Relaxed structures from a DFT study of the reaction HCOOH* → COOH* + H* on Rh(211) precovered with 1.7 hfac per nm²

They can include metastable forms and reference structures, such as a clean host or a free molecule. Learned potentials proposed many of the starting structures, and made any amorphous part.

A slab (C15F18H3O6Rh120), relaxed in rev-vdW-DF2 with the first 60 atoms held:
162
Lattice="13.4753 0 0 -2.6951 13.2031 0 0 0 27.5" pbc="T T F"
Rh 6.738 0 6
Rh -0.27 1.32 6
Rh 6.199 2.641 6
Rh -0.808 3.961 6
Rh 5.66 5.281 6
Rh -1.347 6.601 6
Rh 5.121 7.922 6
Rh -1.887 9.242 6
Rh 4.582 10.562 6
Rh -2.426 11.883 6
Rh 2.156 0.44 6.778
Rh 8.624 1.76 6.778
Rh 1.617 3.081 6.778
Rh 8.085 4.401 6.778
Rh 1.078 5.721 6.778
Rh 7.546 7.042 6.778
Rh 0.539 8.362 6.778
Rh 7.007 9.682 6.778
Rh 0 11.002 6.778
Rh 6.468 12.323 6.778
Rh 11.05 0.88 7.556
Rh 4.043 2.2 7.556
Rh 10.511 3.521 7.556
Rh 3.504 4.841 7.556
Rh 9.972 6.161 7.556
Rh 2.965 7.482 7.556
Rh 9.433 8.802 7.556
Rh 2.426 10.122 7.556
Rh 8.894 11.443 7.556
Rh 1.887 12.763 7.556
Rh 0 0 8.334
Rh 6.468 1.32 8.334
Rh -0.539 2.641 8.334
Rh 5.929 3.961 8.334
Rh -1.078 5.281 8.334
Rh 5.39 6.601 8.334
Rh -1.617 7.922 8.334
Rh 4.851 9.242 8.334
Rh -2.156 10.562 8.334
Rh 4.312 11.883 8.334
Rh 8.894 0.44 9.112
Rh 1.887 1.76 9.112
Rh 8.355 3.081 9.112
Rh 1.347 4.401 9.112
Rh 7.816 5.721 9.112
Rh 0.808 7.042 9.112
Rh 7.277 8.362 9.112
Rh 0.27 9.682 9.112
Rh 6.738 11.002 9.112
Rh -0.269 12.323 9.112
Rh 4.312 0.88 9.89
Rh 10.78 2.2 9.89
Rh 3.773 3.521 9.89
Rh 10.241 4.841 9.89
Rh 3.234 6.161 9.89
Rh 9.702 7.482 9.89
Rh 2.695 8.802 9.89
Rh 9.163 10.122 9.89
Rh 2.156 11.443 9.89
Rh 8.624 12.763 9.89
Rh 6.182 2.635 10.647
Rh 12.642 3.955 10.645
Rh 12.11 6.6 10.648
Rh 5.1 7.915 10.647
Rh 4.029 13.2 10.65
Rh 13.185 1.311 10.652
Rh 5.635 5.278 10.651
Rh 11.568 9.24 10.653
Rh 4.56 10.556 10.652
Rh 11.02 11.877 10.662
Rh 2.132 0.433 11.396
Rh 8.608 1.746 11.418
Rh 1.586 3.067 11.4
Rh 8.065 4.391 11.394
Rh 1.05 5.713 11.399
Rh 7.523 7.038 11.394
Rh 0.522 8.365 11.392
Rh 6.981 9.676 11.401
Rh -0.03 11.001 11.4
Rh 6.441 12.32 11.426
Rh 11.05 0.865 12.195
Rh 4.041 2.196 12.191
Rh 10.527 3.523 12.22
Rh 3.506 4.812 12.21
Rh 9.977 6.16 12.176
Rh 2.962 7.482 12.182
Rh 9.439 8.806 12.217
Rh 2.424 10.152 12.211
Rh 1.882 12.775 12.182
Rh 8.894 11.425 12.25
Rh 0.021 0.003 13.029
Rh 6.478 1.333 12.994
Rh -0.534 2.642 13.01
Rh 5.939 3.958 13.014
Rh -1.066 5.285 13.012
Rh 5.394 6.596 13.032
Rh -1.596 7.931 13.009
Rh 4.835 9.233 13.022
Rh -2.152 10.554 13.03
Rh 4.304 11.88 13.014
Rh 1.874 1.758 13.694
Rh 8.374 3.101 13.689
Rh 1.337 4.399 13.694
Rh 7.783 5.705 13.68
Rh 0.797 7.044 13.689
Rh 7.226 8.353 13.687
Rh 0.281 9.7 13.7
Rh 6.703 10.96 13.687
Rh -0.295 12.313 13.698
Rh 8.869 0.44 13.764
Rh 10.783 2.198 14.443
Rh 3.176 6.167 14.412
Rh 2.651 8.774 14.42
Rh 4.324 0.896 14.483
Rh 3.729 3.517 14.458
Rh 10.205 4.85 14.463
Rh 9.663 7.45 14.454
Rh 9.11 10.084 14.48
Rh 2.125 11.448 14.496
Rh 8.571 12.739 14.51
O 8.4 0.223 15.841
H 6.536 0.949 16.125
C 5.496 1.281 16.208
O 10.726 5.532 16.276
C 10.499 6.837 16.307
C 11.455 0.562 16.419
O 11.053 1.819 16.383
O 4.468 3.472 16.398
O 2.392 12.112 16.367
C 4.598 0.144 16.462
F 0.264 1.213 16.485
F -0.615 7.131 16.494
C 9.106 7.292 16.5
C 7.859 12.614 16.534
F 11.642 8.943 16.608
O 8.924 9.702 16.552
C 6.438 12.818 16.65
C 5.369 2.648 16.679
H 8.451 6.46 16.787
C 11.675 7.625 16.909
F 10.591 12.318 16.947
F 7.723 2.891 17.042
C 8.698 8.566 17.034
C 12.839 0.387 17.057
H 8.258 11.775 17.11
F -0.182 12.507 17.219
C 3.456 0.233 17.473
F 2.868 1.449 17.487
C 6.511 3.186 17.579
F 5.373 10.939 17.61
F 6.438 4.518 17.729
F 6.538 8.189 17.923
C 5.723 12.219 17.886
F 4.616 12.91 18.196
F 11.639 7.519 18.261
C 7.805 8.513 18.293
F 12.785 0.689 18.376
F 3.938 0 18.719
F 6.448 2.61 18.799
F 7.777 9.692 18.929
F 6.534 12.219 18.961
F 8.236 7.57 19.156
